First-principles data

With DFT-LDA, we obtain for the (001) surface of SbAlTe3 (space group P-1) (21.5 Å film) an electron affinity (EA) of 4.03 eV.
Calculations on a Rb₂Cd₂SSe₂(110) slab (space group C2/m) (slab thickness = 8.1 Å) with DFT (PBEsol) yield an electron affinity (EA) of 2.45 eV.
With r2SCAN meta-GGA, we obtain for a CsAuSe₃(001) slab (space group C2/c) (slab thickness = 7.1 Å) an electron affinity (EA) of 3.28 eV.
With r²SCAN+D3(BJ), we obtain for a 2D slab of GaCl (space group C2/m) (1-layer) an electron affinity (EA) of 3.85 eV.
Calculations on a Sn₂GeSi(101̄0) slab (space group P3̄m1) (H-passivated thin film, t = 3.7 Å) with DFT (PBEsol) yield an electron affinity (EA) of 3.91 eV.
Calculations on a BaAg₂SiSe₂Te₂(110) slab (space group Fmm2) (slab thickness = 7.3 Å) with HISS yield an electron affinity (EA) of 3.32 eV.
With r²SCAN+D3(BJ)-ATM+SOC, we obtain for a KSrSb(101̄0) slab (space group P6₃/mmc) (slab thickness = 15.0 Å) an electron affinity (EA) of 3.59 eV.
With r²SCAN+rVV10, we obtain for the (11-20) surface of InAlPSb (space group R3m) (6.3 Å film) an electron affinity (EA) of 4.67 eV.